Computed values

compound  space group  system  functional  remark  surface formation energy [J/m²]
Ag2CuSb  Pmn21  (100) surface, 9.2 Å film  PBE+D4  doubtful: it includes the strain energy of another functional's geometry  1.0